Computed values

r2SCAN meta-GGA run on Hf2PdH2 in I4/mmm finished: volume-normalized absorption cross section of a small nanosphere in water (400–700 nm) = 22 μm²/μm³, volume-normalized absorption cross section of a small nanosphere in water (700–1350 nm) = 8.6 μm²/μm³
r2SCAN+rVV10 shifted to the HSE06 gap run on NaHoSe2 in R-3m (remark: 4f levels left out) finished: threshold energy for direct absorption of 1 per micrometer = 3.71 eV, calculated onset energy in excess of the band gap Eg = 1.07 eV, threshold energy for direct absorption of 10 per micrometer = 3.77 eV, direct optical absorption coefficient α at λ = 589 nm = 0.00 per μm, limiting efficiency of a 0.5-micrometre-thick solar cell based on the direct absorption spectrum = 0.3 %
r2SCAN+U+rVV10 run on Br2Cl6K2Mn3 in No. 166 finished: m*_DOS (electrons) = 6.6 m_e, effective density of states at the conduction band edge at room temperature = 4.3e+20 cm^-3, gap to the next-higher conduction band in the same spin channel = 0.01 eV, effective hole mass = 2.5 m_e, density-of-states mass md* for holes = 9.2 m_e, NV (300 K) = 7e+20 cm^-3
r2SCAN+U run on monazite-type CeO4P finished: calculated bandgap energy = 1.93 eV
r2SCAN+U run on CsIn2NpI6 in R3 finished: mean Cs Bader volume = 42.2 Å^3, mean In Bader volume = 33.9 Å^3, mean Np Bader volume = 24.2 Å^3, mean I Bader volume = 55.9 Å^3
r2SCAN+U run on AgCdMnCl6 in P-31c finished: mean Bader charge on silver atoms = 0.79 e, mean Bader charge on cadmium atoms = 1.23 e, mean Bader charge on manganese atoms = 1.54 e, mean Bader charge on chlorine atoms = -0.59 e
r2SCAN meta-GGA run on LaRuC2 in Cmcm finished: elastic constant C11 = 384 GPa, elastic constant C12 = 75.9 GPa, elastic constant C13 = 130 GPa, elastic constant C22 = 256 GPa, elastic constant C23 = 58.6 GPa, elastic constant C33 = 304 GPa
r2SCAN meta-GGA run on PdSn2Sr in No. 63 finished: atomic volume = 25.5 A^3/atom
r2SCAN meta-GGA run on O19Sc20 in No. 87 finished: plasma energy = 3.14 eV, vF,rms = 3.24 ×10⁵ m/s, ρ0λ product = 18.0 ×10⁻¹⁶ Ω m², smallest principal plasma frequency = 3.03 eV, largest intraband plasma frequency = 3.34 eV, resistivity–mean free path product along the best axis = 16.7 ×10⁻¹⁶ Ω m²
r2SCAN meta-GGA run on Cr3IrB3 in Cmcm finished: 3d-projected electron count per Cr site in the occupied bands = 5.0, chromium 3d band centre (filled states only, Fermi level at zero) = -2.56 eV, 5d-projected electron count per Ir site in the occupied bands = 7.8, iridium 5d band centre (filled states only, Fermi level at zero) = -4.50 eV, 2p-projected electron count per B site in the occupied bands = 2.6, boron 2p band centre (filled states only, Fermi level at zero) = -5.31 eV
r2SCAN+rVV10 run on BaMnSrTe3 in No. 63 finished: splitting between the top valence band and the next same-spin band = 0.00 eV
r2SCAN meta-GGA run on AgBiOTe in No. 129 finished: 2p-projected electron count per O site in the occupied bands = 4.9, occupied O 2p band center relative to the valence band maximum = -4.46 eV, 5s-projected electron count per Te site in the occupied bands = 1.8, occupied Te 5s band center relative to the valence band maximum = -11.19 eV, 5p-projected electron count per Te site in the occupied bands = 4.7, occupied Te 5p band center relative to the valence band maximum = -2.52 eV
r2SCAN meta-GGA run on AST zeolite SiO2 in Fm-3m finished: mean Si Bader volume = 2.7 Å^3, mean O Bader volume = 18.4 Å^3
r2SCAN meta-GGA run on PuCuAsF in P4/nmm finished: calculated bandgap energy = 0.00 eV
r2SCAN meta-GGA run on CaCu2Mg4 in No. 136 finished: hyperbolic window width = 0.00 eV, average interband dielectric loss factor ε″ over the 800–2500 nm band = 50
r2SCAN meta-GGA run on In5PdY in No. 123 (remark: metallic, and in good metals electrons carry most of the heat) finished: Pugh's ratio B/G = 2.48, longitudinal speed of sound = 3.73 km s⁻¹, transverse speed of sound = 1.91 km s⁻¹, mean sound velocity vm = 2.14 km s⁻¹, θ_Debye = 223 K, amorphous limit of the lattice thermal conductivity = 0.51 W/mK